Computed values

crystal, symmetry, case, theory, remark, result
monoclinic HfO2, P21/c, "interstitial Li, charge 0, spin 1/2, about C1 symmetry, nucleus: O with 4 Hf at 2.13 to 2.25 Å, 3.82 Å from the atom with the most spin", r2SCAN on HSE06 geometries, this charge is never the stable one; in a test radical the isotropic part was over 25% off the all-electron value, ¹⁷O A_iso -5.94 MHz; b(¹⁷O) in A∥ = a + 2b -3.61 MHz
alpha-quartz SiO2, #154, "interstitial Cu adjacent to C on the O site, charge 0, spin 1/2, about C1 symmetry, nucleus: O with 2 Si at 1.61 to 1.63 Å, 2.79 Å from the atom with the most spin", HSE06, -, ¹⁷O A_iso -3.62 MHz; b(¹⁷O) in A∥ = a + 2b -3.23 MHz; electric quadrupole interaction constant eQV_zz/h of O-17 -5.19 MHz; asymmetry of the EFG tensor 0.29; spin-up minus spin-down electron count in the atom's Voronoi cell 0.018 electrons; l = 0 projected spin population in the atom's PAW sphere 0.001 electrons
InGaZnO4, #10, "vacancy on the Zn sublattice adjacent to a vacancy on the O sublattice, Ga and Zn ordered in rows, charge +1, spin 1/2, on the O site with 2 Ga and 2 Zn at a mean 1.99 Å, about C1 symmetry, nucleus: O with 2 Ga at 1.84 Å and 1 Zn at 2.20 Å, 3.01 Å from the atom with the most spin", DD-PBE0 on HSE06 geometries, -, ¹⁷O A_iso -8.36 MHz; b(¹⁷O) in A∥ = a + 2b -7.66 MHz; electric quadrupole interaction constant eQV_zz/h of O-17 -4.69 MHz; spin-up minus spin-down electron count in the atom's Voronoi cell 0.042 electrons
alpha-Al2O3, R-3c, "C on O's site, charge +3, spin 1/2, about C1 symmetry, nucleus: O with 1 C at 1.43 Å and 3 Al at 1.95 to 2.07 Å, 1.43 Å from the atom with the most spin", PBEsol on HSE06 geometries, -, ¹⁷O A_iso -2.96 MHz; b(¹⁷O) in A∥ = a + 2b -12.7 MHz; electric quadrupole interaction constant eQV_zz/h of O-17 -7.22 MHz; spin-up minus spin-down electron count in the atom's Voronoi cell 0.070 electrons